First-principles data

Crystal, Space group, Case, Method, Result
strontium lanthanum palladium arsenide (SrLaPd₂As₂), "C2/m, No. 12", -, HSE06 hybrid DFT, DOS near E_F (about ±0.4 eV) 0.224 states/eV per atom
barium gold aluminum germanide (BaAu₂AlGe), "F222, No. 22", -, HSE12s, DOS near E_F (about ±0.4 eV) 0.383 states/eV per atom
Ga₄Al₃N₅As₂, "Cm, No. 8", -, mTASK, DOS near E_F (about ±0.4 eV) 0.047 states/eV per atom
Ti₃SiN₂, "P6₃/mmc, No. 194", using the Ti₃GeN₂ cell parameters, r2SCAN meta-GGA, DOS near E_F (about ±0.4 eV) 0.402 states/eV per atom
Cs4Bi3SbN4, Cm, -, r2SCAN meta-GGA, DOS near E_F (about ±0.4 eV) 0.622 states/eV per atom; maximum zone-centre vibrational frequency of the computational cell 2040 cm^-1; excess enthalpy over a mechanical mixture of C2/m CsBiN and C2/m CsSbN -0.947 meV/atom
VRh, P4/mmm, -, r2SCAN meta-GGA, DOS near E_F (about ±0.4 eV) 1.048 states/eV per atom
Li-Mg-La-Pd compound LiMg₃La₂Pd₄, "C222, No. 21", -, r2SCAN meta-GGA, DOS near E_F (about ±0.4 eV) 0.469 states/eV per atom; maximum zone-centre vibrational frequency of the computational cell 362.9 cm^-1; excess enthalpy over a mechanical mixture of I4/mmm Mg₂LaPd₂ and I4/mmm Li₂LaPd₂ -3.767 meV/atom
perovskite Sc₃AlN, -, -, MS1, DOS near E_F (about ±0.4 eV) 0.449 states/eV per atom
La₂Rh₄NiPdB₂, "I4/mmm, No. 139", -, HSE12, DOS near E_F (about ±0.4 eV) 0.141 states/eV per atom; modulus of rigidity (Hill average) 62.89 GPa; modulus of elasticity (Hill average) 168.3 GPa; maximum zone-centre vibrational frequency of the computational cell 583.7 cm^-1; excess enthalpy over a mechanical mixture of P4/mmm LaRh₂NiB and P4/mmm LaRh₂PdB -0.626 meV/atom; ν_VRH 0.338
ditantalum carbide (Ta₂C), "P-31m, No. 162", -, r2SCAN meta-GGA, DOS near E_F (about ±0.4 eV) 0.352 states/eV per atom; maximum zone-centre vibrational frequency of the computational cell 681.6 cm^-1
Ni-Sn-Pb compound Ni₆SnPb, "Cmmm, No. 65", -, TM, DOS near E_F (about ±0.4 eV) 0.961 states/eV per atom
tantalum niobium selenide (TaNbSe), "P4/nmm, No. 129", -, optB86b-vdW, DOS near E_F (about ±0.4 eV) 0.591 states/eV per atom
CuPS, "Pnma, No. 62", -, rSCAN, DOS near E_F (about ±0.4 eV) 0.078 states/eV per atom
cobalt silver telluride (CoAgTe₄), "P2/m, No. 10", -, HSE06 hybrid DFT, DOS near E_F (about ±0.4 eV) 0.276 states/eV per atom
HfZr2Au3Ag3Zn3, Imm2, -, DFT (PBEsol), DOS near E_F (about ±0.4 eV) 0.393 states/eV per atom; maximum zone-centre vibrational frequency of the computational cell 195.8 cm^-1; excess enthalpy over a mechanical mixture of F-43m HfAuAgZn and F-43m ZrAuAgZn -0.453 meV/atom
titanium tantalum carbide (TiTa₂C₃), "C2/m, No. 12", -, optB88-vdW, DOS near E_F (about ±0.4 eV) 0.310 states/eV per atom
CuPt3Al8, Pm-3m, -, OFR2, DOS near E_F (about ±0.4 eV) 0.379 states/eV per atom
aluminum gallium telluride (Al₃GaTe₄), "Pm-3m, No. 221", -, HISS, DOS near E_F (about ±0.4 eV) 0.323 states/eV per atom
BaMg2AuAg, Fmm2, -, DFT (PBEsol), DOS near E_F (about ±0.4 eV) 0.530 states/eV per atom
Ru-Al compound RuAl₅, "I4/mcm, No. 140", using the CoAl₅ cell parameters, DFT (PBEsol), DOS near E_F (about ±0.4 eV) 0.417 states/eV per atom
Zr2CN, P3m1, on the lattice of Ti2CN, optB88-vdW, DOS near E_F (about ±0.4 eV) 0.208 states/eV per atom
Ta-Mn-Ir-Tl compound TaMnIrTl, "F-43m, No. 216", -, rev-vdW-DF2, DOS near E_F (about ±0.4 eV) 0.683 states/eV per atom
Mg5TiAl2, C222, -, SCAN, DOS near E_F (about ±0.4 eV) 0.479 states/eV per atom; spin polarization near E_F -4.29 %; largest single-site spin moment (m_max) 1.443 Bohr magnetons
Au3Ag, Cmmm, -, DFT (PBEsol), DOS near E_F (about ±0.4 eV) 0.296 states/eV per atom